When migration of W atoms through the bulk molybdenum lattice is calculated with PBEsol (remark: the same calculation in r2SCAN missed its lab check), the relative energy of substitutional W, referenced to the most stable W state there is 0.00 eV and the energy of the W_Mo–v_Mo pair above the most favourable W configuration there is 2.98 eV.
When W diffusion along the Mo(110)/β-Si3N4(0001) coincidence interface (matched at 15:2 surface cells, rotated by 19.5°, Si3N4 strained by 3.6% and 1.5%) is calculated with RPBE (remark: the same calculation in r2SCAN missed its lab check; an idealized interface), the relative energy of substitutional W, referenced to the most stable W state there is 0.00 eV, the energy of the W_Mo–v_Mo pair above the most favourable W configuration there is 0.80 eV and the energy of interstitial or interstitialcy W above the most favourable W configuration there is 1.04 eV.